{"compound": "Hf3Ni7Si4", "space_group": "C2/m", "system": "(112) surface", "method": "r2SCAN", "remark": "on (112), with the saddle 0.76 eV below the gas", "barrier to splitting gaseous H2S in r2SCAN [eV]": 0.00}
{"compound": "(100) half-Heusler ScPdBi surface", "method": "r2SCAN", "remark": "on (100)", "barrier to splitting gaseous H2S in r2SCAN [eV]": 0.00}
{"compound": "(0001) Fe7Pt6 surface", "space_group": "R-3m", "method": "r2SCAN", "remark": "on the Pt side of (0001), with the saddle 0.54 eV below the gas", "barrier to splitting gaseous H2S in r2SCAN [eV]": 0.00}
{"compound": "Hf3Pd4P3", "space_group": "Pnma", "system": "(001) surface", "method": "r2SCAN", "remark": "on (001), with the saddle 0.95 eV below the gas", "barrier to splitting gaseous H2S in r2SCAN [eV]": 0.00}
{"compound": "(301) FePt8 surface", "space_group": "I4/mmm", "method": "r2SCAN", "remark": "on (301), with the saddle 0.80 eV below the gas", "barrier to splitting gaseous H2S in r2SCAN [eV]": 0.00}
{"compound": "Mn3Pd7", "space_group": "Cmmm", "system": "(511) surface", "method": "r2SCAN", "remark": "on (511), with the saddle 0.49 eV below the gas", "barrier to splitting gaseous H2S in r2SCAN [eV]": 0.00}